r2SCAN meta-GGA run on Nd3WO6(BO3) (space group P63), at 300 K finished: cubic forces at classical thermal displacements percent of harmonic = 14, four phonon percent of heat carrying phonons scattering = 7, tunnelling percent of conductivity = 15
r2SCAN meta-GGA run on CaBi₂SnO₈ (space group No. 65), for T = 300 K finished: cubic forces at classical thermal displacements percent of harmonic = 16, four phonon percent of heat carrying phonons scattering = 10, tunnelling percent of conductivity = 2
r2SCAN+rVV10 run on Ag₂MgGeSe₄ (space group No. 82), for T = 300 K finished: cubic forces at classical thermal displacements percent of harmonic = 23, four phonon percent of heat carrying phonons scattering = 31, tunnelling percent of conductivity = 35
r2SCAN meta-GGA run on trinickel boride (space group No. 62), for T = 600 K finished: cubic forces at classical thermal displacements percent of harmonic = 25, four phonon percent of heat carrying phonons scattering = 13, tunnelling percent of conductivity = 15